Computed values

Within r2SCAN+rVV10, Ag1 Au1 Br2 Cs4 (I4/mmm, No. 139) is found to have a hole effective mass in the ab plane of 0.48 mₑ and a hole effective mass along the c axis of 2.5 mₑ.

alpha-Zn2V2O7 was studied in r2SCAN + SOC, where its SOC-induced valence-band spin splitting equals 0.00 meV, its k-linear spin-splitting coefficient of the valence band equals 0.00 eV Å, its CB spin splitting equals 0.00 meV and its coefficient α of the linear-in-k spin splitting in the conduction band equals 0.00 eV Å.

Within r2SCAN meta-GGA, Cr5 Se4 Te4 (C2/m, No. 12) is found to have a saturation magnetic polarisation Js of 0.55 T and a spin polarization at the Fermi level of 66 %.

Within r2SCAN meta-GGA, O19 Rb2 Si8 Zn2 (C2, No. 5) is found to have an effective hole mass parallel to b of 3.8 mₑ and a hole effective mass along the a axis of 33 mₑ.

Ni1 Pt14 W1 (P4/mmm, No. 123) was studied in r2SCAN meta-GGA, where its computed band gap equals 0.00 eV.

Within r2SCAN+rVV10, C30H18O6 (P-1, No. 2) is found to have a C44 of 5.2 GPa, a C55 of 3.0 GPa, a C66 of 7.3 GPa, a C14 of 0.9 GPa, a C15 of 0.4 GPa and a C16 of -2.8 GPa.

Within r2SCAN meta-GGA, ordered FrCd0.5Zn1.5F6 (R-3m, No. 166) is found to have an average Bader volume of Fr of 41.2 Å³, an average Bader volume of Cd of 13.8 Å³, an average Bader volume of Zn of 7.5 Å³ and an average Bader volume of F of 14.5 Å³.

Al5 Co4 Cu1 (P4/mmm, No. 123) was studied in r2SCAN meta-GGA, where its E_f equals -0.48 eV atom⁻¹.